Computed values

compound & symmetry & method & density of electronic states at ε_F [per eV per atom] \\
\hline
Fe2LaSr2O7 & I4/mmm, #139 & r2SCAN+U & 0.076 \\
La2MnRh4Sb3 & P-4m2 & DFT-r2SCAN & 0.49 \\
Mo3CsSe3 & P6_3/m, #176 & r2SCAN+rVV10 & 0.009 \\
AgRh2B & P-3m1, #164 & DFT-r2SCAN & 0.45 \\